Within HSE06 on r2SCAN geometries, interstitial Rh in densified vitreous SiO2 (averaged over the lowest-energy site in each cell) (remark: not checked against measurements; the glass is a bond-switching model; inside a band) is found to have a transition level above valence band (+3/+2) of -0.14 eV.
HfO2 in the polar orthorhombic Pca2_1 structure with Y replacing 6.25% and Gd replacing 6.25% of the cations, charge-balanced by vacancies on 3.12% of the O sites (stress-free, single Hf28Y2Gd2O62 special quasirandom structure, collective polarization reversal through the Pbcm intermediate with oxygen crossing the cation planes) was studied in PBEsol (remark: the same calculation in r2SCAN+rVV10 missed its lab check; real films switch at far lower fields), where its intrinsic coercive field from the path's steepest slope (forward) equals 23.3 MV/cm and its intrinsic coercive field from the path's steepest slope (backward) equals 29.4 MV/cm.
Within r²SCAN, C on O's site next to Ga on Zr's site in monoclinic ZrO2 in P21/c (charge -3, on the O site with 4 Zr at 2.15 to 2.27 Å, atom: Zr with 6 O at 2.07 to 2.31 Å and 1 C at 2.18 Å, 2.2 Å from the defect) is found to have a Bader charge of Zr (ground state) of 2.50 e and a change in the Bader charge of Zr (from the perfect crystal) of -0.17 e.
The etch step (*Si)2(*SiH)Si• + CH3Cl(g) → (*Si)2(*SiH)SiCl + CH3(g) (the dangling bond taking Cl from CH3Cl) on Si(100)-(2×1), with one H on each dimer atom (1.18 nm² cell) was studied in RPBE//r2SCAN+rVV10 (remark: not checked against measurements), where its adsorption energy before reaction (negative if bound) equals 0.16 eV, its reaction energy (from the separated reactants to the separated products) equals -0.29 eV, its reaction energy (from the separated reactants to the adsorbed products, before desorption) equals -0.26 eV and its desorption energy of the gaseous product equals -0.03 eV.
A defect pair of the Al vacancy and Ga replacing Al in theta-alumina (charge -2, spin 1/2, on the Al site with 4 O at a mean 1.77 Å and the Al site with 4 O at a mean 1.77 Å, about C1 symmetry, nucleus: Al with 6 O at 1.84 to 2.05 Å, 1.89 Å from the atom with the most spin) was studied in HSE06 (remark: the isotropic part lacks core polarization), where its principal ²⁷Al hyperfine value (smallest in size) equals -22.4 MHz, its principal ²⁷Al hyperfine value (middle in size) equals -25.8 MHz and its principal ²⁷Al hyperfine value (largest in size) equals -26.1 MHz.
gaseous Cr(C2Me2)(CO)4 (name: (2-butyne)tetracarbonylchromium) was studied in ωB97M-V//ωB97X-D3(BJ), where its Cr 3d share of the extra electron's orbital in the relaxed anion equals 54 %, its C 2p share of the extra electron's orbital in the relaxed anion equals 26 %, its O 2p share of the extra electron's orbital in the relaxed anion equals 9 %, its C 2s share of the extra electron's orbital in the relaxed anion equals 5 % and its root-mean-square radius of the extra electron's orbital in the relaxed anion equals 1.8 Å.
An N atom (bonded to N and Ga of the surface) of reacted NF3 (split into N2 (with N from the slab, on Ga) and 3 × F (on Ga)) on pristine GaN (10-10) facet (surface coverage 1.01 nm⁻²) was studied in r2SCAN+rVV10 (remark: other products may be lower), where its bond length N-N (to the surface) equals 1.09 Å, its bond length N-Ga (to the surface) equals 2.30 Å and its height above the adsorbate-free surface's top heavy atom equals 2.0 Å.
A C atom (in a molecule with no bond to the surface; bonded to 3 H and Ga) of intact adsorbed GaMe on α-cristobalite SiO2(101) surface with 4.9 single silanol groups per nm² (surface coverage 0.61 nm⁻²) was studied in r2SCAN+rVV10 (remark: at best metastable, as a reacted form is lower), where its shortest bond length C-H equals 1.09 Å, its longest bond length C-H equals 1.10 Å, its bond length C-Ga equals 2.03 Å and its height above the adsorbate-free surface's top heavy atom equals 2.3 Å.
Within PBEsol, copper dialuminide (CuAl2) in I4/mcm (C16 phase, under uniaxial tensile stress along [110]) is found to have a true tensile stress (at 1% tensile strain) of 1.67 GPa and a true tensile stress (at 2.5% tensile strain) of 3.98 GPa.
Nb substituting for Rh at the Σ3 (112)[1-10] symmetric tilt grain boundary in CsCl-type RhAl (one solute atom per 0.87 nm²) was studied in r²SCAN (remark: not checked against measurements), where its Rice-Wang change in the work of separation per solute atom (negative if embrittling) (solute left where the cleavage finds it) equals 0.36 eV, its change in the work of separation per area (solute left where the cleavage finds it) equals 0.07 J/m² and its free-surface segregation energy from a substitutional site in bulk RhAl (negative if bound) (solute left where the cleavage finds it) equals -0.60 eV.
Within r2SCAN+rVV10, C2H4 on θ-TaN(0001) with a full NH layer in place of the next N layer (associative (non-dissociative) adsorption at 1.12 nm⁻²) (remark: an idealized termination) is found to have a shortest nonbonded distance from adsorbate H to surface H of 2.12 Å, a largest change in C-H bond length on adsorption of 0.003 Å and a largest change in C-C bond length on adsorption of 0.001 Å.
Within r2SCAN+rVV10 on rescaled PBEsol geometries, the solute W on the (0001) surface of Ru in P63/mmc (unreconstructed, with the B step (close-packed, with a triangular microfacet), on the vicinal (01-19) surface with terraces 10.5 Å wide on average, between A and B steps in turn, one W per 8.1 Å of step, with W as an adatom on the terrace, in an hcp hollow) is found to have a magnetic moment of W of 0.0 μB.